{"compound": "reaction SiHC(CH3)(NCH3)2* → Me-amd* + SiH* on Ni(111)", "system": "Me-amd: N,N'-dimethylacetamidinate", "method": "r2SCAN+rVV10//rev-vdW-DF2", "remark": "not checked against measurements", "reaction energy for separately adsorbed reactants and products [eV]": -1.50}
{"compound": "pristine cobalt (0001) substrate", "system": "surface Co atom (bonded to 9 Co, and to O of the adsorbate; 0.1 Å above the adsorbate-free surface's top heavy atom; one of 2 alike) beside the adsorbed product of the step OMe* → O* + CH3* (earlier: OMe is adsorbed alone), coverage 1.19 × 10¹⁴ cm⁻²", "method": "RPBE ΔSCF on r2SCAN+rVV10 geometries", "remark": "its calibration, in a metal, may not carry over; the product may have lower forms; about the mean of a spin-split line", "BE(Co 2p3/2) relative to the Fermi edge with single-line experimental calibration [eV]": 778.35}
{"compound": "baddeleyite (zirconia)", "system": "substitutional Si on the Zr site neighboring substitutional Ti on the Zr site, charge state +1, total spin 1/2, approximate point group C1", "method": "PBEsol on HSE06 geometries", "remark": "a lower, rearranged state exists", "total net spin on oxygen atoms [electrons]": 1.01, "total net spin on silicon atoms [electrons]": 0.00, "total net spin on titanium atoms [electrons]": 0.00, "total net spin on zirconium atoms [electrons]": -0.01}
{"compound": "dissociation of adsorbed Rh(acac)(CO)2 into Rh(acac)(CO)* and CO* on rhodium(211) bearing a CH3 precoverage of 5.6 nm⁻²", "system": "1.78 nm² cell, acac: acetylacetonate", "method": "harmonic transition-state theory on optB88-vdW//rev-vdW-DF2", "remark": "the same calculation in rev-vdW-DF2 missed its lab check on clean surfaces' barriers; may be too fast, as any rise to the separated fragments isn't counted", "log10(k1/s⁻¹), forward step, T = 200 °C": 12.6, "log10(k1/s⁻¹), forward step, T = 300 °C": 12.7, "log10(k1/s⁻¹), forward step, T = 400 °C": 12.8, "log10(reaction probability per collision from the gas) at 300 °C, site blocking by the layer ignored": 0.0}
{"compound": "dmap* + H2O2* → Hdmap* + OOH* on Cu(111)", "system": "Hdmap: 1-dimethylamino-2-propanol, dmap: 1-dimethylamino-2-propoxide", "method": "r2SCAN+rVV10//rev-vdW-DF2", "remark": "not checked against measurements", "reaction energy for separately adsorbed reactants and products [eV]": 0.27}
{"compound": "silicon", "system": "substitutional Ga impurity neighboring a substitutional In impurity, N↑ − N↓ equivalent to 0 μB at q = 0 and 1 μB at q = -1", "method": "HISS", "remark": "from an extrapolated curve; such barriers missed their lab check, and real ones can be far lower", "ΔEb for electron capture, q = 0 (classical, from potential energy curves along the configuration coordinate) [eV]": 0.08}
{"compound": "alpha-alumina", "system": "substitutional Ge on the Al site neighboring substitutional Mg on the Al site, charge -1, spin 1/2, about C3 symmetry, nucleus: Al with 6 O at 1.83 to 1.99 Å, 2.83 Å from the atom with the most spin, mean of 3 alike", "method": "HSE06", "remark": "this charge is never the stable one", "²⁷Al nuclear quadrupole coupling constant (NQCC) [MHz]": 3.04, "EFG asymmetry (Vxx − Vyy)/Vzz": 0.33, "spin density integrated over the atom's Voronoi cell [electrons]": -0.001, "integrated p spin density inside the atomic PAW sphere [electrons]": -0.001}
{"compound": "a Si dangling bond (backed by two Si and one O) with added H near the interface of SiO2 on Si0.75Ge0.25(001) strained to Si", "system": "0.8 Å into the Si0.75Ge0.25 from interface 2", "method": "HISS", "remark": "one site in one model; shallow levels aren't counted; a lower structure may be missing", "stable charge state across the Si0.75Ge0.25 band gap [e]": 0.00}
{"compound": "titanium diboride", "space_group": "P6/mmm, No. 191", "system": "interstitial Ge diffusion", "method": "r2SCAN", "Bader charge on Ge in the most stable configuration [e]": -0.74, "μ(Ge) in the lowest-energy state [Bohr magnetons]": 0, "ground-state relaxation volume [Å³]": 20.5, "shortest Ge-B distance in the lowest-energy state [Å]": 1.94, "shortest Ge-Ti distance in the lowest-energy state [Å]": 2.45}
{"compound": "VSi2", "space_group": "P6222", "system": "B trapped at a vacancy of Si", "method": "RPBE on rescaled r2SCAN geometries", "remark": "not checked against measurements", "base-10 logarithm of the number of vacancies per host atom needed to bind half of the boron atoms at 100 °C": -30.3, "base-10 logarithm of the number of vacancies per host atom needed to bind half of the boron atoms at 400 °C": -17.4, "base-10 logarithm of the number of vacancies per host atom needed to bind half of the boron atoms at 800 °C": -11.4}
{"compound": "CF3CCHC(CF3)O adsorbed on Al/Cu-terminated θ-CuAl2(101)", "method": "rev-vdW-DF2", "net atoms-in-molecules (AIM) charge of the adsorbate [e]": -2.17, "adsorption-induced work function change at a coverage of one adsorbate per 1.88 nm² [eV]": 0.42, "upper end of the adsorbate's harmonic vibrational spectrum [cm^-1]": 3056}
{"compound": "transition state for B penetration into the Ru(10-10) surface", "system": "1.4 B/nm², most stable subsurface site at depth ≤ 2.15 Å ↔ most stable site at depth 2.15–4.3 Å", "method": "rev-vdW-DF2", "maximum relaxation distance of any host atom [Å]": 0.49, "host-lattice distortion energy E_dist [eV]": 2.76}